Simulation summary

the gas-phase silylation Ru(acac)2(CO)2 + SiH4 → Ru(SiH3)(acac)(CO)2 + Hacac, Hacac: acetylacetone (enol), acac: acetylacetonate
functional: ωB97X-D3(BJ)
Ru–Si internuclear separation for the new bond in the first-listed product: 2.30 Å
Mayer bond order of the new Ru-Si bond in the first product: 1.08
Hirshfeld charge of Ru in the first product: 0.31 e
length of the new hydrogen–oxygen bond in the second reaction product: 1.01 Å
Mayer bond order (MBO) of the newly formed H–O bond in the second product: 0.86

α-quartz SiO2, silicon vacancy (V_Si), net magnetization 0 μB (q = -2), 1 μB (q = -3)
functional: HISS
remark: a lower electronic state was found; an unsure charge correction; such values missed their lab check
Franck-Condon photoionization energy for electron release from charge -3: 7.24 eV
Eem^vert (h⁺ capture, initial q = -3): 1.74 eV